First-principles data

r2SCAN+rVV10 run on 3-hexyne adsorbed on amorphous SiO2 with 4.1 F per nm², non-dissociative adsorption, θ = 0.69 nm⁻² (remark: one small patch, and a learned potential made the glass; the surface is metastable, as it has a lower form) finished: Q_Bader(adsorbate), net = 0.02 e, ΔE_vac on adsorption = -0.09 eV
rev-vdW-DF2 run on PF3 adsorbed on Rh(111) precovered with 6.0 O per nm², 1.01 nm² cell finished: adsorbate net charge from Bader charge analysis = 0.20 e, change in surface work function after adsorption = -0.10 eV, highest harmonic vibrational frequency of the adsorbate = 856 cm-1
rev-vdW-DF2 run on NH2NH adsorbed on the Mo(110) surface precovered with 5.3 × 10^14 Br atoms/cm², periodic surface cell of 1.12 square nanometres (remark: the layer rearranges into a higher form than its reference, and a lower one may exist) finished: adsorbate net charge from Bader charge analysis = -0.47 e, change in surface work function after adsorption = -0.45 eV, highest harmonic vibrational frequency of the adsorbate = 3330 cm-1
rev-vdW-DF2 run on N2H4(ads) on PhEt/Ru(0001) (PhEt coverage 1.3 nm⁻²), 1.59 nm² cell, PhEt: ethylbenzene finished: adsorbate net charge from Bader charge analysis = 0.12 e, change in surface work function after adsorption = -0.53 eV, highest harmonic vibrational frequency of the adsorbate = 3334 cm-1
rev-vdW-DF2 run on OC(O)C(O)O adsorbed on Cu(111) finished: adsorbate net charge from Bader charge analysis = -1.31 e, work function change upon adsorption at one adsorbate per 0.9 nm² = 1.05 eV, highest harmonic vibrational frequency of the adsorbate = 1734 cm-1
r2SCAN+rVV10 run on O2 on Ir(111) precovered with 0.25 ML O in fcc sites, (2×2) cell, non-dissociative adsorption, θ = 0.98 nm⁻² finished: Q_Bader(adsorbate), net = -0.76 e, Φ(with adsorbate) − Φ(without adsorbate) = 0.21 eV, unsigned net spin moment of the adsorbate by Hirshfeld population analysis = 0.00 μB
rev-vdW-DF2 run on MoCl adsorbed on Si-terminated tetragonal MoSi2(112) precovered with 12.1 O per nm², 1.24 nm² cell (remark: the surface itself rearranges; the layer rearranges into a higher form than its reference, and a lower one may exist; an adsorbed atom has sunk below the surface; the layer has a lower arrangement that the search missed; may include a further rebuilding of the surface) finished: adsorbate net charge from Bader charge analysis = -0.20 e, change in surface work function after adsorption = 0.17 eV, highest harmonic vibrational frequency of the adsorbate = 289 cm-1
r2SCAN+rVV10 run on Zr(NMe2)4 adsorbed on fluorinated β-Ga2O3(010), with 2.9 terminal F and 8.7 bridging F per nm², non-dissociative adsorption, θ = 0.73 nm⁻² (remark: the surface is metastable, as it has a lower form; a bond of the surface opens) finished: Q_Bader(adsorbate), net = 0.50 e, ΔE_vac on adsorption = -1.82 eV
r2SCAN+rVV10 run on GeH4 on chlorinated monoclinic HfO2(-111) with 2.3 terminal and 6.9 bridging Cl per nm², non-dissociative adsorption, θ = 0.76 nm⁻² finished: Q_Bader(adsorbate), net = 0.01 e, ΔE_vac on adsorption = -0.04 eV
rev-vdW-DF2 run on atomic Cu adsorbed on Al-terminated θ-CuAl2(001) precovered with 3.4 CH3CH(CH2)CH3 per nm², periodic surface cell of 1.46 square nanometres (remark: the surface itself rearranges) finished: adsorbate net charge from Bader charge analysis = -1.23 e, change in surface work function after adsorption = 0.04 eV, highest harmonic vibrational frequency of the adsorbate = 179 cm-1
r2SCAN+rVV10 run on NF3 on clean Ta-terminated θ-TaN(0001), non-dissociative adsorption, θ = 1.12 nm⁻² (remark: the surface is metastable, as it has a lower form; at best metastable, as a reacted form is lower in r2SCAN+rVV10) finished: Q_Bader(adsorbate), net = -0.22 e, Φ(with adsorbate) − Φ(without adsorbate) = -0.27 eV
r2SCAN+rVV10 run on SiMe3(OH) adsorbed on bare NiSi(010), in the setting Pnma, whose b is the shortest axis, non-dissociative adsorption, θ = 0.89 nm⁻² (remark: the thin slab distorts; the surface is metastable, as it has a lower form) finished: Q_Bader(adsorbate), net = -0.14 e, Φ(with adsorbate) − Φ(without adsorbate) = -1.13 eV